[LDA] full-Heusler FeCo₂Ga (remark: without LO-TO splitting): highest optical phonon frequency at Γ = 273 cm^-1
[mBEEF] Hf₄BN in Cmmm (remark: doubtful: it includes the strain energy of another functional's geometry): E_form = -0.78 eV atom⁻¹